## amorphous Si3N4 surface with 4.3 F atoms and 4.3 NH groups per nm², HfCl4 adsorbed, at a gas pressure of 10 Pa, in a 1.16 nm² simulation cell
transition-state theory on rev-vdW-DF2//r2SCAN+rVV10 results
remark: not checked against measurements; one patch of a glass that a learned potential made; the slab has a lower form
base-10 logarithm of the equilibrium fractional coverage of the intact adsorbate at 250 °C, without reactions: -6.1

## amorphous SiO2 with a methylated surface, used as a model of SiOCH, having 2.8 Si-CH3 and 1.4 OH per square nanometer, tricarbonyl(trimethylenemethane)ruthenium adsorbed on a full inhibitor layer of butyl(dimethylamino)dimethylsilane (bound by SiMe2(nBu)(NMe2) + H* → SiC6H15* + C2H7N; 0.7 per nm²), at a gas pressure of 10 Pa, in a 1.45 nm² simulation cell
transition-state theory on HSE06-D3(BJ)//r2SCAN+rVV10 results
remark: not checked against measurements; one patch of a glass that a learned potential made; the slab may have a lower form; with estimated vibrations
base-10 logarithm of the equilibrium fractional coverage of the intact adsorbate at 250 °C, without reactions: -8.0

## bare Ru(0001) surface, HfCl4 adsorbed on a full inhibitor layer of benzaldehyde (bound by benzaldehyde → C7H5O* + ½ H2; 2.5 per nm²), less one molecule per cell,, at a gas pressure of 10 Pa, in a 1.57 nm² simulation cell
transition-state theory on rev-vdW-DF2//r2SCAN+rVV10 results
remark: not checked against measurements; with estimated vibrations
base-10 logarithm of the equilibrium fractional coverage of the intact adsorbate at 250 °C, without reactions: -1.7

## amorphous Al2O3 surface with an OH density of 7.2 nm⁻², bis(cyclopentadienyl)dihydridomolybdenum adsorbed on a full inhibitor layer of aniline (bound by aniline + OH* → C6H6N* + H2O; 4.5 per nm²), at a gas pressure of 10 Pa, in a 1.11 nm² simulation cell
transition-state theory on optB88-vdW//r2SCAN+rVV10 results
remark: not checked against measurements; one patch of a glass that a learned potential made; the slab has a lower form; with estimated vibrations
base-10 logarithm of the equilibrium fractional coverage of the intact adsorbate at 250 °C, without reactions: -7.8

## bare W(110), Mo(CO)6 adsorbed on a full inhibitor layer of hexafluoroacetylacetone (enol) (bound by Hhfac → C5HO2F6* + ½ H2; 2.0 per nm²), less one molecule per cell,, 1.48 nm² cell, gas at 10 Pa
transition-state theory on optB88-vdW//r2SCAN+rVV10 results
remark: not checked against measurements; with estimated vibrations
base-10 logarithm of the equilibrium fractional coverage of the intact adsorbate at 250 °C, without reactions: 0.0

## TiN(100) (clean surface), bis(ethylcyclopentadienyl)ruthenium adsorbed on a full inhibitor layer of thiophene (bound by thiophene → C4H3S* + ½ H2; 3.9 per nm²), less one molecule per cell,, at a gas pressure of 10 Pa, in a 1.78 nm² simulation cell
transition-state theory on r2SCAN+rVV10 results
remark: not checked against measurements; with estimated vibrations
base-10 logarithm of the equilibrium fractional coverage of the intact adsorbate at 250 °C, without reactions: -3.6

## bare Cu(111), tetrakis(dimethylamido)hafnium adsorbed on a full inhibitor layer of butylamine (bound by BuNH2 → C4H10N* + ½ H2; 6.1 per nm²), 1.48 nm² cell, gas at 10 Pa
transition-state theory on rev-vdW-DF2//r2SCAN+rVV10 results
remark: not checked against measurements; with estimated vibrations
base-10 logarithm of the equilibrium fractional coverage of the intact adsorbate at 250 °C, without reactions: -12.2